DFT results

crystal  case  functional  result
post-reactive complex for MoOF₄ + AlH₃ → MoH(O)F₃ + AlH₂F (ligand exchange, gas phase)  multiplicity = 1  ωB97X-V  Mo-Al distance (additional bond between the two reactants) 3.01 Å; Mo-Al Mayer bond order (additional bond between the two reactants) 0.21; Mo-H distance (additional bond between the two reactants) 1.75 Å; Mo-H Mayer bond order (additional bond between the two reactants) 0.70; F-Al distance (additional bond between the two reactants) 1.72 Å; F-Al Mayer bond order (additional bond between the two reactants) 0.81
post-reactive complex for MoOCl₄ + AlH₃ → MoH(O)Cl₃ + AlH₂Cl (ligand exchange, gas phase)  multiplicity = 1  ωB97X-V  Mo-Al distance (additional bond between the two reactants) 3.10 Å; Mo-Al Mayer bond order (additional bond between the two reactants) 0.22; Mo-H distance (additional bond between the two reactants) 1.80 Å; Mo-H Mayer bond order (additional bond between the two reactants) 0.57; Cl-Al distance (additional bond between the two reactants) 2.22 Å; Cl-Al Mayer bond order (additional bond between the two reactants) 0.76